Calculated properties

Task: estimate the r2SCAN result for LaCoPH [P4/nmm].
Answer: enthalpy of formation -0.99 eV per atom

Task: estimate the r2SCAN result for tetragonal HfSiO$_{4}$ [No. 141].
Answer: theoretical density 6.95 g/cm3, E$_{hull}$ (compound itself excluded from the hull) -40 meV per atom and crystal binding energy relative to isolated atoms 7.18 eV per atom
When it is measured, the density is 6.97 g/cm³ (hafnon (zircon type)).

Task: estimate the HSE06 with spin-orbit coupling result for tetragonal sodium lutetium oxide (NaLuO$_{2}$) [No. 141].
Answer: energy gap E$_{g}$ from the HSE06 hybrid functional with spin–orbit interaction 5.75 eV, spin splitting at the top of the valence band with the HSE06 hybrid functional 0.000 meV, Rashba spin-orbit coupling parameter at the top of the valence band in HSE06 0.00 eV Å, HSE06 spin splitting at the conduction band minimum 0.000 meV, CBM Rashba splitting coefficient calculated with HSE06 0.00 eV Å and valence-band-edge valley splitting calculated with HSE06 0.000 meV

Task: estimate the r2SCAN result for cubic SrMoO$_{3}$ [No. 221].
Answer: maximum magnetic moment on an individual atom 0.78 Bohr magnetons, net magnetization 0.00 T and magnitude of the spin polarization at the Fermi level 0.0 %

Q: What does r2SCAN give for tetragonal niobium copper aluminum hydride (NbCuAlH) [No. 129]?
A: The calculated electronic band gap is 0.00 eV.

Task: estimate the PBE result for HgCrF6 [R-3].
Answer: theoretical density 5.07 g/cm3, E$_{hull}$ (compound itself excluded from the hull) -27 meV per atom and crystal binding energy relative to isolated atoms 3.47 eV per atom

Task: estimate the r2SCAN result for orthorhombic chromium iron tin germanide (CrFe$_{2}$SnGe$_{2}$) [No. 38].
Answer: enthalpy of formation 0.07 eV per atom

Q: What does HSE06 give for CsLiMn2As2 [P4mm]?
A: The calculated smallest direct gap is 1.38 eV and the theoretical density is 4.15 g/cm3.

Task: estimate the PBE result for trigonal strontium lutetium indium bromide (SrLuInBr$_{6}$) [No. 163].
Answer: volume 39.5 Å³ per atom

Task: estimate the r2SCAN result for monoclinic lithium copper oxide (Li$_{2}$Cu$_{2}$O$_{3}$) [No. 12].
Answer: net magnetic moment μ 0.00 μ_B/atom

Task: estimate the r²SCAN+rVV10 result for VMoSeS₃ [P3m1, no. 156] (remark: the magnetic order is undecided).
Answer: net magnetic moment μ 0.17 μ_B/atom

Q: What does PBE give for orthorhombic cesium copper chromium selenide (CsCuCrSe$_{3}$) [No. 63]?
A: The enthalpy of formation is -0.60 eV per atom.